DFT results

## C1 Mo2 (Pbcn, no. 60), Ta solute, chemical-potential range limited by precipitation of the pure elements or by vacancies forming spontaneously, without other compounds as competing phases
optB86b-vdW on r²SCAN geometries results
remark: the same calculation in r2SCAN missed its lab check
Mo-rich equilibrium activation enthalpy of diffusion via V_Mo, with its most stable site as the zero of energy: 5.36 eV
equilibrium E_a for Mo-vacancy-assisted diffusion from the ground-state site, C-rich: 5.08 eV